DFT results

| Crystal | Space group | System | Method | IP [eV] |
|---|---|---|---|---|
| diamond-cubic Ge | Fd-3m | (110) surface, 8.0 Å film, hydrogen-capped | BLYP | 4.3 |
| ordered Mg₀.₅Zn₀.₅Se | - | (112̄0) surface slab, about 8 Å thick ({110} on the underlying cubic axes) | DFT (PBEsol) | 6.0 |